Simulation summary

| Formula | Space group | System | Functional | Remark | Result |
|---|---|---|---|---|---|
| MoWNb2 | Fm-3m | - | optB86b-vdW | - | calculated E_gap 0.00 eV |
| Ti4Zr4Si3Ge | I4mm | - | MS1 | doubtful: it includes the strain energy of another functional's geometry | enthalpy of mixing ΔH_mix from the P4/nmm end members ZrTiSi and ZrTiGe 0.158 meV atom⁻¹ |
| CuHg2AlTe4 | I-42m | - | DFT-LDA | - | hole eff. mass (directional harmonic avg.) 0.077 m0; Hill shear modulus 19.14 GPa; Hill-averaged Young's modulus 52.01 GPa; elastic stiffness coefficient c11 78.75 GPa; elastic stiffness coefficient c12 53.65 GPa |
| TaHfSi | Ima2 | - | DFT (PBEsol) | - | K_0 185 GPa |
| Bi2AlIn | I-42d | - | r2SCAN meta-GGA | - | lowest ω_opt(Γ) (< 0 if imaginary) 31.80 1/cm |
| SnCsH | P21/m | - | vdW-DF-C09 | - | lowest ω_opt(Γ) (< 0 if imaginary) 51.99 1/cm |
| KAgO2 | C2/c | +1.5% biaxial strain in the (001) plane | r²SCAN+D4 | - | mean atomic volume 19.8 A^3/atom |
| Cd2YSbO6 | R3 | - | HISS | - | elastic stiffness coefficient c13 117.6 GPa; elastic stiffness coefficient c33 214.5 GPa; elastic stiffness coefficient c44 81.77 GPa; isotropic Poisson ratio (VRH) 0.306; polycrystalline longitudinal elastic wave velocity v_l 6.365 km/s; aggregate shear-wave velocity V_S 3.365 km/s |